Simulation summary

I1 In1 [Cmcm, #63], (010) face, film thickness 18.6 Å by LDA => surface energy 0.2 J/m2